Simulation summary

dissociation of adsorbed CH₃OH into adsorbed CH₃O and H on the Ir(211) surface precovered with 1.6 MeCp ligands per nm², simulation cell of 1.82 nm² in the surface plane
functional: rev-vdW-DF2
remark: this method missed its lab check on clean surfaces' barriers; the clean surface's cell may differ in width
ETS(covered) − ETS(clean), both relative to the gas phase: 0.01 eV